Crystal  Symmetry  Method  Ni 3d partial density of states at the Fermi level per eV per Ni atom  Pd 4d partial density of states at the Fermi level per eV per Pd atom  Pt 5d partial density of states at the Fermi level per eV per Pt atom
NiPd2Pt6 intermetallic  C2/m, No. 12  r²SCAN  1.30  0.94  1.12